First-principles data

mBEEF predicts that CoAsO₄ in Pnc2, #30 (remark: doubtful: it includes the strain energy of another functional's geometry) has a ΔE (vs. P2/m phase) of 32.52 meV per atom.